Calculated properties

bilayer of BiTeBr (Br-Bi-Te from the bottom) on BiTeBr (Te-Bi-Br from the bottom) sliding from AbC AcB to AbC BaC stacking, stacking listed bottom to top, anions in uppercase by optB86b-vdW (remark: not checked against measurements; sensitive to the choice of valence shells) => shear domain wall energy (Frenkel-Kontorova model) 0.481 eV/nm, line energy of a tensile domain wall in the Frenkel-Kontorova model 0.795 eV/nm, tensile domain wall width (Frenkel-Kontorova model) 4.77 nm
bilayer of ZrSSe (Se-Zr-S from the bottom) on ZrSSe (S-Zr-Se from the bottom) sliding from AbC AcB to AbC BaC stacking, stacking listed bottom to top, anions in uppercase by DFT (LDA) (remark: not checked against measurements) => shear domain wall energy (Frenkel-Kontorova model) 0.676 eV/nm, line energy of a tensile domain wall in the Frenkel-Kontorova model 1.069 eV/nm, tensile domain wall width (Frenkel-Kontorova model) 6.53 nm